Calculated properties

optB88-vdW//rev-vdW-DF2 run on the reaction Ir(MeCp)(cod)* → Ir(cod)* + (MeCp)* on Ir(111) precovered with 5.0 O per nm², 1.61 nm² cell, cod: 1,5-cyclooctadiene (remark: the same calculation in rev-vdW-DF2 missed its lab check on clean surfaces' barriers; the barrier may be too high, as the path starts above the reactants' lowest state; the saddle is mainly another motion than the bond's breaking) finished: activation barrier from the adsorbed reactant = 1.14 eV
r²SCAN+rVV10//rev-vdW-DF2 run on dissociative step H₂* → 2 H* on the Ru(101̄5) slab precovered to 2.4 Me-amd nm⁻², 1.69 nm² cell, Me-amd: N,N'-dimethylacetamidinate (remark: the same calculation in rev-vdW-DF2 missed its lab check on clean surfaces' barriers) finished: reverse activation barrier from the separately adsorbed products = 1.00 eV
HSE run on InGaZnO4 in P2/m, N on O's site next to W on In's site, Ga and Zn ordered in rows, charge +1, spin 1/2, on the In site with 6 O at a mean 2.19 Å and the O site with 1 Ga and 3 In at a mean 2.15 Å, about Cs symmetry, nucleus: O with 1 Ga at 1.96 Å and 3 In at 2.18 to 2.22 Å, 4.09 Å from the atom with the most spin, mean of 2 alike (remark: sensitive to the k-mesh) finished: net p spin on the atom (in its PAW sphere) = 0.006 electrons
HSE06 on r²SCAN geometries run on amorphous 3:2:1 indium-gallium-zinc oxide, In atom (bonded to 5 O; 3.51 Å from the defect) at an O vacancy holding one H (charge -1; as H on metal; the missing O was bonded to 2 In and 1 Ga; nearest metals Ga at 1.9 Å, In at 2.3 Å, In at 2.3 Å, In at 3.3 Å and In at 3.5 Å) (remark: such values missed their lab check, which had only other elements; a learned potential made the glass; it may ionize in a larger cell; metals trap two of the electrons, and in HSE06 such forms are almost never as stable as charge +1) finished: quadrupole coupling C_Q of ¹¹⁵In = 204 MHz
finite-field PBEsol run on hydroxylated α-Al2O3(1-102), with 4.1 terminal OH and 4.1 bridging OH per nm², those unreacted O-H bonds that were held in place (6 per cell) around the step O-H* + SiMe3(NMe2) → O-SiMe3* + HNMe2, 1.2 nm² cell (remark: not checked against measurements; each bond is taken as a local mode) finished: summed infrared intensity of their stretches (before the step, field normal to the surface) = 421 km/mol
harmonic transition-state theory on RPBE//rev-vdW-DF2 run on reaction C2H4* → 2 CH2* on Al-terminated D023-ZrAl3(110) finished: log10 of the forward rate constant in s⁻¹ (200 °C) = -5.4, log10 of the forward rate constant in s⁻¹ (300 °C) = -2.1, log10 of the forward rate constant in s⁻¹ (400 °C) = 0.2, log10 of the backward rate constant in s⁻¹ (300 °C, per site at unit coverages) = -7.4, log10 of the reaction probability per collision from the gas (300 °C) = -14.2
r²SCAN run on amorphous In-Ga-O with In:Ga = 1:5, O atom (bonded to 3 Ga; to 2 Ga without the defect; 4.00 Å from the defect) at an O vacancy (charge +2; the missing O was bonded to 3 Ga; nearest metals Ga at 1.4 Å, Ga at 2.2 Å, Ga at 2.4 Å, Ga at 3.4 Å and Ga at 3.5 Å) (remark: such values missed their lab check; a learned potential made the glass; the structure isn't a minimum in HSE06; includes a lasting rearrangement of the glass) finished: quadrupole coupling C_Q of ¹⁷O = 5.78 MHz, field-gradient asymmetry η = 0.29
r²SCAN+rVV10//rev-vdW-DF2 run on cleavage of one Br atom from adsorbed ScBr₃ to form ScBr₂* and Br* on the Sc/Si termination of ScSi(010) (axes chosen so that c < a < b) (remark: the same calculation in rev-vdW-DF2 missed its lab check) finished: activation barrier from the adsorbed reactant = 0.64 eV, energy of the transition state relative to the gas-phase reactant = -3.63 eV
transition-state theory on r²SCAN+rVV10 run on hydroxylated (101) surface of α-cristobalite SiO₂, 4.9 OH nm⁻², all single silanols, reaction Co(CO)3(NO) → Co(CO)2(NO)* + CO (neutral ligand's displacement), surface cell area 1.63 nm² (remark: not checked against measurements) finished: log10 of the rate constant of crossing the barrier in s⁻¹ (from the adsorbed state, 300 °C) = 1.5, log10 of the rate constant of crossing the barrier in s⁻¹ (from the adsorbed state, 400 °C) = 3.3
HSE run on m-HfO₂, S–H defect pair (S_O–Hᵢ), charge 0, spin 1/2, on the O site with 3 Hf at a mean 2.08 Å, about C1 symmetry, nucleus: O with 4 Hf at 2.14 to 2.28 Å, 4.58 Å from the atom with the most spin (remark: this charge is never the stable one) finished: isotropic ¹⁷O hyperfine coupling a = -12.7 MHz, axial ¹⁷O hyperfine coupling b (A∥ = a + 2b) = -2.20 MHz, quadrupole coupling eQVzz/h of ¹⁷O = -0.88 MHz, field-gradient asymmetry η = 0.44, net spin on the atom (in its Voronoi cell) = 0.020 electrons, net s spin on the atom (in its PAW sphere) = 0.001 electrons
r²SCAN+rVV10 run on hydroxylated (1̄11) surface of monoclinic ZrO₂ with 4.5 bridging OH groups per nm², C atom (bonded to 2 H, C and Si) of intact adsorbed Si(nPr)(OMe)3, surface concentration Γ = 0.75 nm⁻² (remark: a bond of the surface opens) finished: bond length C-H = 1.09 Å, bond length C-C = 1.54 Å, bond length C-Si = 1.90 Å, height above the adsorbate-free surface's top heavy atom = 2.8 Å
GGA-PBEsol run on rock salt Zn0.67Mg0.33O with S on 2.08% of the anion sites, 0 GPa, Zn₃₂Mg₁₆O₄₇S quasirandom supercell, single configuration (remark: the same calculation in r2SCAN+rVV10 missed its lab check) finished: energy relative to the wurtzite phase = 93.6 meV per formula unit
r²SCAN run on Hf₀.₂₅Zr₀.₇₅O₂ with the monoclinic P21/c structure, Ba acceptors on 3.12% of the cation sublattice, O-site vacancies (1.56%) providing charge compensation, 0 GPa, Zr₂₄Hf₇BaO₆₃ quasirandom supercell, single configuration (remark: not checked against measurements) finished: shortest edge of the pseudocubic cell = 5.143 Å, middle edge of the pseudocubic cell = 5.247 Å, longest edge of the pseudocubic cell = 5.324 Å
rev-vdW-DF2 run on the transition state for diffusion of F into the Al-terminated γ-TiAl(110) surface, indices of the four-atom cell, the most weakly bound atom of an adsorbed layer of 4.4 F atoms/nm² (3 per cell), with the others left on the surface, between its most stable site up to 2.15 Å deep and that 2.15 to 5 Å deep finished: height of F above the clean surface's top atoms = -1.99 Å, distance from F to the nearest Al = 1.83 Å, distance from F to the nearest Ti = 2.00 Å, distance from F to the nearest other F of the layer = 5.43 Å, Bader charge of F = -0.98 e
optB88-vdW//rev-vdW-DF2 run on ALD surface step H₂O* + Br* → HBr* + OH* on Mo(321) with 6.3 nm⁻² of preadsorbed Br, 1.11 nm² surface supercell (remark: not checked against measurements) finished: reaction energy (each species adsorbed separately) = 0.61 eV
r²SCAN run on diamond-cubic Ge, Bi–S defect pair (Bi_Ge–S_Ge), at the measured lattice, charge -1, Cs symmetry, local vibrational mode: the 2nd highest of 2 (remark: less sure, as it changed much with one k-point) finished: harmonic wavenumber = 302 cm-1, harmonic wavenumber (³⁴S in place of ³²S at the defect's S) = 301 cm-1
r²SCAN+rVV10 run on (0001) face of 4H-SiC with each surface silicon capped by a single hydrogen atom, band of the rock of CH3 bonded to N (mixed with the antisymmetric deformation of CH3 bonded to N; the highest in wavenumber of 3 such; 3 modes per cell) at the reacting site after the step Si-H* + Hf(NMe2)4 → Si-Hf(NMe2)3* + HNMe2, 1.0 nm² supercell (remark: the product may have lower forms) finished: harmonic wavenumber (intensity-weighted mean) = 1273 cm-1
optB88-vdW//rev-vdW-DF2 run on Si₃H₈* ⟶ SiH₃SiH₂* + SiH₃* on Ni/Si-terminated NiSi(111) with a Cp areal density of 1.9 per nm², 1.54 nm² surface supercell (remark: the same calculation in rev-vdW-DF2 missed its lab check on clean surfaces' barriers) finished: activation barrier from the adsorbed reactant = 0.98 eV, reverse activation barrier from the separately adsorbed products = 2.52 eV, energy of the transition state relative to the gas-phase reactant = 0.19 eV
ωB97M-V//ωB97X-D3(BJ) run on the gas-phase dissociation MgH(NiPr2)⁺ → MgH + NiPr2⁺ (rearranged) (remark: not checked against measurements) finished: dissociation energy at 0 K = 0.73 eV
HSE run on wurtzite ZnO in P63mc, Te on O's site, charge +1, spin 1/2, about C1 symmetry, nucleus: O with 4 Zn at 1.94 to 2.00 Å, 3.21 Å from the atom with the most spin finished: principal ¹⁷O hyperfine value (smallest in size) = -8.61 MHz, principal ¹⁷O hyperfine value (middle in size) = -8.71 MHz, principal ¹⁷O hyperfine value (largest in size) = -38.2 MHz, core-polarization part of the isotropic ¹⁷O hyperfine coupling = 8.30 MHz
r²SCAN+rVV10 run on (La,Sc):ZrO₂, tetragonal P42/nmc, 3.12% La plus 3.12% Sc cation-site substitution with compensating vacancies on 1.56% of O sites, 0 GPa, Zr₃₀LaScO₆₃ quasirandom supercell, single configuration (remark: not checked against measurements) finished: Hill bulk modulus = 180 GPa, Hill shear modulus = 64 GPa
LAK with a full core hole on r²SCAN geometries run on amorphous In-Ga-Zn oxide (In:Ga:Zn = 2:3:1), O atom (neighbours Ga at 1.96 Å (which has 5 O), In at 2.05 Å (5 O), In at 2.09 Å (6 O)), defect-free, quenched sample 2, 1 eV broadening, energy scale calibrated to ZnO's measured peak (remark: not checked against measurements; a learned potential made the glass) finished: peak cross-section of the O K-edge absorption (1st of 4 peaks) = 0.79 Mb, peak cross-section of the O K-edge absorption (2nd of 4 peaks) = 0.86 Mb, peak cross-section of the O K-edge absorption (3rd of 4 peaks) = 0.75 Mb, peak cross-section of the O K-edge absorption (4th of 4 peaks) = 0.40 Mb
r²SCAN molecular dynamics run on initially bare Si(100), with buckled dimers (p(2×2)), after adding 10.2 Cl per nm², one impact of a neutral 35 eV Ar atom, incident along the normal, on a line that passes 1.55 Å from Cl 0.7 Å below the top and 1.81 Å from Cl 1.9 Å below the top, slab at 0 K, depths below the host's highest atom, negative above it (remark: one trajectory, not a mean) finished: kinetic energy of the slab (at 33.6 fs) = 6.66 eV, kinetic energy of the slab (at 36.3 fs) = 8.31 eV, kinetic energy of the slab (at 79.3 fs) = 10.03 eV, kinetic energy of the slab (at 270.3 fs) = 12.77 eV, kinetic energy of the slab (at 495.3 fs) = 8.72 eV, kinetic energy of the slab (at 648.3 fs) = 6.66 eV
HSE06//r²SCAN+rVV10 run on initially bare β-Si3N4(10-10), after adsorbing 3.0 H per nm², 1.32 nm² cell (remark: a rebuilt layer, which a real surface needn't reach) finished: shift of the vacuum level from the unmodified surface (against the potential deep in the slab) = -0.77 eV
r²SCAN on r²SCAN+rVV10 geometries run on Si₂₂C₂₂O₃₃H₆₆ model of organosilicate glass (SiCOH) with a methyl-to-silicon ratio of 1, reaction Si-O + H2S → Si-SH + H-O of one molecule with one Si-O bond, one bond selected for low E_TS, r = 1.64 Å, θ(Si–O–Si) = 127°, nearest neighbors of attacked Si: 3 O and 1 C, of leaving O: 2 Si (remark: the same calculation in r2SCAN+rVV10 missed its lab check on reaction energies; the glass is a bond-switching model) finished: reaction energy (from the free gas and the empty glass, negative if favourable) = 0.79 eV
DD-r²SCAN run on MgO in Fm3̄m, Zr dopant on a Mg site, spin-polarized, total moment 0 μB at charge state +2 and 1 μB at charge state +1 (remark: such values missed their lab check) finished: vertical emission energy if radiative (electron capture at charge +2) = 1.31 eV, vertical photoionization energy (electron release from charge +1) = 4.03 eV, vertical emission energy if radiative (hole capture at charge +1) = 4.60 eV, vertical photoionization energy (hole release from charge +2) = 7.32 eV
DLPNO-CCSD(T)/CBS//B3LYP-D4 plus ωB97M-V/SMD solvation run on aqueous etch step in which water breaks the Si-H bond of Si(SiH₃)(OH)₂-H (cluster model for silicon) with the aid of NH₃, 1 M etchant, 3 more waters treated explicitly, associative channel (remark: this method missed its lab check) finished: Gibbs energy barrier at 25 °C (largest rise from the reactants or any minimum reached first) = 81.4 kJ/mol, log10 of the Eyring rate per bond in s⁻¹ (25 °C, 1 mol/L of etchant) = -1.5
harmonic transition-state theory on RPBE//rev-vdW-DF2 run on reaction ScCp3* → Sc(cyclo[CCHCHCHCH])Cp2* + H* on Al/Sc-terminated Al3Sc(111) precovered with 2.5 CH3CH(CH2)CH3 per nm², 2.03 nm² surface supercell (remark: any barrier to entering the layer is left out; may be too fast, as any rise to the separated fragments isn't counted) finished: log10 of the reaction probability per collision from the gas (300 °C, if the layer doesn't block it) = -19.3
LDA + Kubo-Greenwood on PBEsol geometries run on CoSi₂ in Fm3̄m, In randomly substituted for Si, concentration 18% on the silicon sublattice, 12.1 per 100 sites overall, frozen ions, orientationally averaged finished: residual resistivity = 76.0 μΩ cm, residual resistivity per defect concentration = 6.3 μΩ cm per % of sites
ωB97X-D3(BJ) run on gaseous MoH(Si(OSiH3)3)Cp2 finished: dipole moment = 4.59 D
optB86b-vdW on r²SCAN geometries run on W2C in P-31m, interstitial Pt (remark: not checked against measurements) finished: solution energy (against bulk Pt) = 4.32 eV
r²SCAN+rVV10 run on amorphous Nb2O5, reaction Nb-O + H2S → Nb-SH + H-O of one molecule with one Nb-O bond, lowest found in a search over such bonds (remark: this method missed its lab check on reaction energies; a learned potential made the glass; the search is unsure in glasses with a metal; the attacked bond doesn't fully break) finished: reaction energy (from the free gas and the empty glass, negative if favourable) = -0.70 eV